formula & symmetry & functional & result \\
\hline
trigonal TaNb₂Te₄S₂ & P3m1, no. 156 & r2SCAN+rVV10 & first-neighbor distance r(Ta–S) 2.53 Å; first-neighbor distance r(Nb–Te) 2.78 Å \\
monoclinic Pd₈PtIn₂ & C2/m, no. 12 & r²SCAN & first-neighbor distance r(Pd–In) 2.70 Å; first-neighbor distance r(Pd–Pt) 2.70 Å; Pd–Pd nearest-neighbor distance 2.76 Å \\
hexagonal Sr₂Cu₃Al₆ & P6̄2m, no. 189 & r²SCAN & real part ε1 of the complex permittivity for 633 nm light -5.2; optical dielectric constant (imaginary part, 633 nm) 16 \\
monoclinic Pd₂Pt₃Cu & C2/c, no. 15 & r²SCAN & number of 4d electrons per palladium atom in filled states 9.3; barycentre of the filled part of the Pd 4d band referenced to the Fermi energy -2.84 eV; number of 5d electrons per platinum atom in filled states 9.0; barycentre of the filled part of the Pt 5d band referenced to the Fermi energy -3.25 eV; number of 3d electrons per copper atom in filled states 9.8; barycentre of the filled part of the Cu 3d band referenced to the Fermi energy -2.05 eV \\
BaMnIrP2 & I-4m2 & r²SCAN & logarithmic volume derivative of the magnetic moment 1.16; hydrostatic bulk modulus 72.0 GPa \\
orthorhombic RbB₃H₈ & Cmcm, no. 63 & r²SCAN & energy above the convex hull 49 meV/atom; atomisation energy per atom 3.44 eV per atom; volumetric mass density 1.68 g cm⁻³ \\
orthorhombic BaBi₂CuS₄ & Cmcm, no. 63 & r2SCAN+rVV10 & bare Drude plasma energy 2.36 eV; minimum principal-axis bare plasma energy ħω_p,min 0.37 eV; lowest bulk plasmon energy 1.23 eV; interband transition threshold 0.46 eV; transparency window width above the plasmon energy 0.04 eV; solar absorptance αs (opaque) 61 % \\
rhombohedral CaRhF₆ & R3̄, no. 148 & r²SCAN & E_VBM − E_VBM(opposite spin) 0.34 eV; CBM offset between the two spin channels 2.34 eV \\